Computed values

We ran DFT (PBE) on the (311) surface of α-Sn in Fd-3m (11.8 Å film, hydrogen-capped) and found that its surface energy relative to the bulk and H2 molecules is 0.603 J/m².
We ran PET-OMat-S (machine-learned potential) on the SnGeSi₄ (112̄0) surface in P3m1 (d_slab = 8.1 Å, hydrogen termination) and found that its surface energy relative to the bulk and H2 molecules is 0.065 J/m².
When the 2H-SiGe (101̄0) surface (d_slab = 16.9 Å, hydrogen termination) is calculated with DFT (PBEsol) (remark: doubtful), the surface energy relative to the bulk and H2 molecules is 0.277 J/m².
We ran r2SCAN+D4 on the 3C-carborundum (110) surface in F4̄3m (d_slab = 15.4 Å, hydrogen termination) (remark: doubtful: it includes the strain energy of another functional's geometry) and found that its surface energy relative to the bulk and H2 molecules is 0.117 J/m².
When the diamond cubic elemental silicon (110) surface (d_slab = 3.8 Å, hydrogen termination) is calculated with DFT-LDA, the surface energy relative to the bulk and H2 molecules is 0.103 J/m².
We ran SevenNet-0 (machine-learned potential) on the SnSi₂Ge₃ (010) surface in Imm2 (d_slab = 18.4 Å, hydrogen termination) and found that its surface energy relative to the bulk and H2 molecules is 0.063 J/m².
When the SnGe (112̄0) surface in R3̄m (d_slab = 4.3 Å, hydrogen termination) is calculated with PET-OMat-S (machine-learned potential), the surface energy relative to the bulk and H2 molecules is 0.233 J/m².
When the diamond-cubic germanium (111) surface (d_slab = 13.1 Å, hydrogen termination) is calculated with DFT-LDA, the surface energy relative to the bulk and H2 molecules is 0.170 J/m².
We ran AM05 on the (010) surface of SnGe4Si in Imm2 (4.1 Å film, hydrogen-capped) (remark: doubtful: it includes the strain energy of another functional's geometry) and found that its surface energy relative to the bulk and H2 molecules is 0.321 J/m².
When a (101̄0)-oriented surface of lonsdaleite (carbon) in P6₃/mmc (d_slab = 10.8 Å, hydrogen termination) is calculated with PBE+D3(BJ), the surface energy relative to the bulk and H2 molecules is -0.465 J/m².
When the Si₃GeSn₂ (100) surface in I4̄m2 (d_slab = 4.1 Å, hydrogen termination) is calculated with PET-MAD-S 1.6 (machine-learned potential), the surface energy relative to the bulk and H2 molecules is 0.334 J/m².
When the SnSi₅ (010) surface in Imm2 (d_slab = 5.9 Å, hydrogen termination) is calculated with DFT (PBEsol), the surface energy relative to the bulk and H2 molecules is 0.180 J/m².
We ran DFT (PBEsol) on the Sn₃Si (112̄0) surface in P3m1 (d_slab = 6.6 Å, hydrogen termination) and found that its surface energy relative to the bulk and H2 molecules is 0.319 J/m².
We ran DFT-LDA on the GeSi₇ (010) surface in Cmm2 (d_slab = 4.7 Å, hydrogen termination) (remark: doubtful: it includes the strain energy of another functional's geometry) and found that its surface energy relative to the bulk and H2 molecules is 0.234 J/m².
When the SnSi₂ (010) surface in Imm2 (d_slab = 6.1 Å, hydrogen termination) is calculated with PET-MAD-S 1.6 (machine-learned potential), the surface energy relative to the bulk and H2 molecules is 0.403 J/m².
We ran DFT (PBE) on the Ge₄Si (100) surface in C2/m (d_slab = 5.8 Å, hydrogen termination) and found that its surface energy relative to the bulk and H2 molecules is 0.397 J/m².
When the (100) surface of GeSi5 in Imm2 (5.8 Å film, hydrogen-capped) is calculated with DFT (PBEsol), the surface energy relative to the bulk and H2 molecules is 0.206 J/m².
When the SnGe₂ (100) surface in C2/m (d_slab = 6.3 Å, hydrogen termination) is calculated with PET-MAD-S 1.6 (machine-learned potential), the surface energy relative to the bulk and H2 molecules is 0.516 J/m².
When the Si₃Ge₂Sn (112̄0) surface in P3m1 (d_slab = 8.1 Å, hydrogen termination) is calculated with DFT (PBE) (remark: doubtful: it includes the strain energy of another functional's geometry), the surface energy relative to the bulk and H2 molecules is 0.162 J/m².
We ran DFT (PBEsol) on the (010) surface of SnSi3 in Fmm2 (4.8 Å film, hydrogen-capped) (remark: doubtful: it includes the strain energy of another functional's geometry) and found that its surface energy relative to the bulk and H2 molecules is 0.311 J/m².
We ran DFT-LDA on the (001) surface of SnSiGe2 in C2/m (14.2 Å film, hydrogen-capped) (remark: doubtful: it includes the strain energy of another functional's geometry) and found that its surface energy relative to the bulk and H2 molecules is 0.412 J/m².
When the Si₅C (100) surface in I4̄m2 (d_slab = 5.4 Å, hydrogen termination) is calculated with DFT (PBEsol), the surface energy relative to the bulk and H2 molecules is -0.217 J/m².
When the GeSi₃ (112̄0) surface in P3m1 (d_slab = 3.9 Å, hydrogen termination) is calculated with MACE-MPA-0 (machine-learned potential), the surface energy relative to the bulk and H2 molecules is 0.044 J/m².
We ran PBE+D3 on the SnGe₃ (112̄0) surface in R3m (d_slab = 6.3 Å, hydrogen termination) (remark: doubtful: it includes the strain energy of another functional's geometry) and found that its surface energy relative to the bulk and H2 molecules is 0.463 J/m².